Zr₂Ni₃ (Fdd2); DFT (r2SCAN); density: 7.92 g/cm³; energy above the lowest-energy combination of other phases: 54 meV per atom; E_coh: 5.46 eV atom⁻¹; Fermi-level density of states: 0.66 per eV per atom; vs expt.: Zr2Ni3 (amorphous): density = 7.81 g/cm³
Sc7Hf28PN35 (R3), no spin; DFT (r2SCAN); density: 11.69 g/cm³; Fermi-level density of states: 0.264 per eV per atom
RbSbS3 (P21); derived from HSE06, and from the study of doping limits (r2SCAN+rVV10, against HSE06's band edges); width of the Fermi-level window between the doping limits: 1.25 eV
CaAl2O4 (P21/c), Zn on Al's site; r2SCAN, against HSE06's band edges; energy of the defect's acceptor level (E_VBM = 0): 2.16 eV; depth of the defect's deepest level from the nearer band edge: 2.16 eV; defect luminescence band maximum: 2.49 eV; defect capture barrier Eb (classical): 0.96 eV
Ca₂PdIn₃ (Cm); DFT (r2SCAN); volume: 25.1 Å³ per atom
antiperovskite La₃InO (Pm3̄m); DFT (r2SCAN); density: 6.91 g/cm³; energy above the lowest-energy combination of other phases: -64 meV per atom; E_coh: 5.00 eV atom⁻¹; Fermi-level density of states: 0.53 per eV per atom
SrRh₃P₂ (C2/m); DFT (PBEsol); total magnetic moment per atom: 0.00 Bohr magnetons per atom
ThB₂C(112̄3) surface (R3̄m); DFT (PBEsol); surface energy γ: 1.93 J m-2
Cu₄TiS₄ (I4̄2m); an optimally tuned hybrid (PBE-based); tuned short-range exact-exchange mixing parameter: 21.6 %; spread of the WF selected for tuning: 3.05 Å²
La₂Rh₂Au (P4/mbm); DFT (r2SCAN); incompressibility: 95 GPa
Ba₂Lu(BO₃)₂Cl (P2₁/m); r2SCAN+rVV10; rigidity modulus: 35 GPa; Young's modulus E: 93 GPa
Sc₅AsSe₄ (Immm); DFT (r2SCAN); incompressibility: 88 GPa
Hf₁₅RuGe₁₆ (Cm); DFT (PBEsol); volume: 17.7 Å³ per atom
YPd2P2 (I4/mmm); DFT (LDA); density: 7.70 g/cm³; energy above the lowest-energy combination of other phases: 10 meV per atom; Fermi-level density of states: 0.25 per eV per atom
ZrCo₄Al (F4̄3m), NM calculation; DFT (r2SCAN); density: 7.90 g/cm³; E_coh: 4.84 eV atom⁻¹; Fermi-level density of states: 1.075 per eV per atom
PrMo₆S₈ (R3̄); DFT (r2SCAN); formation energy from the elements: -1.08 eV atom⁻¹
HgIn₄Te₃ (P2₁/m); r2SCAN+rVV10; density: 7.55 g/cm³; energy above the lowest-energy combination of other phases: 39 meV per atom; E_coh: 2.65 eV atom⁻¹; Fermi-level density of states: 0.37 per eV per atom
Li₂NiO₃(001) surface (C2/m); HSE06, as a correction to r2SCAN+U+rVV10 (remark: about 2.6 eV more on a face of like energy); IP_HSE06: 4.53 eV; hybrid-functional (HSE06) electron affinity at the most stable facet: 1.63 eV
Pb₃O₂Br₂ (Pnma); r2SCAN+rVV10; formation energy from the elements: -1.26 eV atom⁻¹; vs expt.: formation enthalpy = -738.06 kJ/mol
Bi2Ti4O11 (C2/m); hybrid DFT (HSE06); clamped-ion dielectric permittivity ε(∞): 5.55; lowest optical phonon frequency at Γ: -63 cm-1; top of the phonon spectrum at Γ with the LO–TO correction applied: 991 cm-1
VAu5 (C2/m); DFT (r2SCAN); total magnetic moment per atom: 0.00 Bohr magnetons per atom
potassium tetrabromozincate (P2₁/m); r2SCAN+rVV10; total magnetic moment per atom: 0.00 Bohr magnetons per atom
Sr₇Zr₈Sb(BO₃)₁₆ (P1̄); DFT (PBEsol); rigidity modulus: 45 GPa; Young's modulus E: 117 GPa
CuRuO₄ (I4₁md); DFT (r2SCAN) (remark: the crystal is unstable); O₂ release energy: -0.89 eV per molecule
Ti₂CrPd (Fm3̄m); DFT (r2SCAN); formation energy from the elements: -0.18 eV atom⁻¹
Y₃CrC₃(010) surface (Cmcm); r2SCAN+rVV10; vacuum work function: 2.55 eV
Co₂Ga (Pnma); DFT (r2SCAN); density: 8.71 g/cm³; energy above the lowest-energy combination of other phases: 62 meV per atom; E_coh: 4.16 eV atom⁻¹; Fermi-level density of states: 0.36 per eV per atom
Y₆TcBi₂ (P6̄2m); DFT (r2SCAN); formation energy from the elements: -0.58 eV atom⁻¹
SrZr₂O₅ (Pnma); the study of doping limits (r2SCAN, against HSE06's band edges); n-type pinning energy below the CBM: 0.87 eV; p-type pinning level E_pin − E_VBM: 1.48 eV
Be₃₆Ge(CN₂)₃₅N₂ (I4̄2m); DFT (r2SCAN); total magnetic moment per atom: 0.00 Bohr magnetons per atom
EuY (R3m); DFT (r2SCAN); density: 5.47 g/cm³; energy above the lowest-energy combination of other phases: 35 meV per atom; E_coh: 3.12 eV atom⁻¹; Fermi-level density of states: 0.92 per eV per atom
La8Ge5Se (I-4); DFT (r2SCAN); rigidity modulus: 27 GPa; Young's modulus E: 69 GPa